Computed values

Q: What does DFT (r2SCAN) give for Ni2Na3SbO6 (space group Fddd)?
A: The volume is 11 Å³/atom.

Task: estimate the DFT (r2SCAN) result for CuZrHfP2 (space group P-3m1).
Answer: shear modulus 72 GPa and Young's modulus 188 GPa

Task: estimate the DFT (r2SCAN) result for Sc3Co2Sn (space group P-4m2).
Answer: net magnetic moment 0.0 μB/atom

Task: estimate the PBE against the same mixture result for Hf5Si3 (space group P6_3/mcm) (compare: mixture).
Answer: energy in PBE above the mixture of its competing phases 35 meV per atom